baddeleyite-type HfO2, F_O–F_O center, charge -1, spin 1/2, on the O site with 3 Hf at a mean 2.08 Å and the O site with 3 Hf at a mean 2.08 Å, about C1 symmetry, nucleus: Hf with 6 O at 2.03 to 2.34 Å, 3.08 Å from the atom with the most spin / PBEsol on HSE06 geometries (remark: hardly checked against measurements for such a metal; the orbital term is left out, and may be large; the isotropic part lacks core polarization) / isotropic hyperfine coupling constant of ¹⁷⁷Hf: 5.82 MHz / dipolar ¹⁷⁷Hf hyperfine coupling constant T (A∥ = a_iso + 2T): 4.33 MHz
ordered Hf0.5Zr0.5O2 (Pc), C_O–H_i center, polar orthorhombic phase, Hf and Zr in alternate (001) planes, charge 0, spin 1/2, on the O site with 2 Hf and 1 Zr at a mean 2.11 Å, about C1 symmetry, nucleus: Hf with 6 O at 2.07 to 2.23 Å, 1 C at 2.15 Å and 1 H at 2.54 Å, 2.15 Å from the atom with the most spin / PBEsol on HSE06 geometries (remark: this charge is never the stable one; the isotropic part lacks core polarization) / isotropic hyperfine coupling constant of ¹⁷⁷Hf: -20.5 MHz / dipolar ¹⁷⁷Hf hyperfine coupling constant T (A∥ = a_iso + 2T): 1.31 MHz
HfSiO4 (I41/amd), point defect H_i, charge 0, spin 1/2, about C2 symmetry, nucleus: Hf with 8 O at 2.11 to 2.26 Å, 3.23 Å from the atom with the most spin, mean of 2 alike / DD-PBE0 on HSE06 geometries (remark: this charge is never the stable one; the isotropic part lacks core polarization) / isotropic hyperfine coupling constant of ¹⁷⁷Hf: -2.79 MHz / dipolar ¹⁷⁷Hf hyperfine coupling constant T (A∥ = a_iso + 2T): 0.20 MHz